Simulation summary

crystal, system, method, remark, "solute segregation energy, referenced to a substitutional site in bulk Mo (negative values favour segregation) [eV]"
Br solute at the Σ9(114)[1-10] STGB in bcc Mo, "Mo substitutional site, 1.6 Å off the boundary plane, 1 solute/0.84 nm²", r2SCAN, this method missed its lab check, -1.69